Calculated properties

HISS gives the (010) face of P4N6O [#58] (10.3 Å thick film) a VBM depth below vacuum of 8.00 eV.

HISS predicts that the (11-20) face of PtMg2Sr [#160] (13.8 Å thick film) (remark: doubtful) has a DOS near EF (about ±0.2 eV) of 0.456 states/eV per atom.

r²SCAN+D3(BJ)-ATM gives the (11-20) face of ordered Zr0.5Ti0.5NbN2 [#156] (6.0 Å thick film) a surface energy of 2.86 J m⁻².

r²SCAN+SOC gives a neutral La vacancy (16-fold site) in La2Pd5Zn2 [P4/mmm] (36-atom cell, from the pure elements) (remark: doubtful: it includes the strain energy of another functional's geometry) a formation energy of 3.60 eV.

DFT-LDA gives the (100) face of Cr8N [#136] (12.4 Å thick film) (remark: doubtful: it includes the strain energy of another functional's geometry) a surface energy of 3.51 J m⁻².

HSE06+D3(BJ) gives a free-standing 2D crystal of Bi5SbS3Te6 [#8] (number of layers: 2) a computed band gap Eg of 0.70 eV.

N12 gives a neutral vacant Au site in AgAu2Pd6 [#12] (supercell size: 36 atoms, reference: pure elements) (remark: doubtful: it includes the strain energy of another functional's geometry) a formation energy of 1.91 eV.

r²SCAN+D3(BJ) gives Al substituting for Cd (next to 4 S) in ordered Cd0.4Zn0.6S0.6Se0.4 [#160] (dopant: Al, 12.5%) a computed largest Eg near the Fermi energy of 1.085 eV and a computed energy gap between occupied and unoccupied states of 0.000 eV.